{"compound": "Ba3Sr3SSe3Te2", "space_group": "#8", "method": "PET-OMAD-S+D3(BJ) (machine-learned potential)", "bulk modulus [GPa]": 42}
{"compound": "TaNb3Mo2C3", "space_group": "#156", "method": "PET-MAD-S 1.6 (machine-learned potential)", "bulk modulus [GPa]": 232}
{"compound": "PdNi4Zn5", "space_group": "P4/mmm", "method": "PBEsol", "bulk modulus [GPa]": 172}
{"compound": "Au2In3Ag", "space_group": "P-4m2", "method": "PBEsol", "bulk modulus [GPa]": 83}